Calculated properties

Formula & Space group & Theory & Volume [Å³/atom] \\
\hline
HfGe7N8O4 & Imm2 & r²SCAN & 13.6 \\